Computed values

Cu$_2$CoSnS$_4$ (CCoTS) (Fmm2), +3% uniaxial strain along [010]
functional: PBEsol
maximum first-shell Co–neighbour separation r$_{max}$: 2.214 Å
average lateral strain: -1.042 %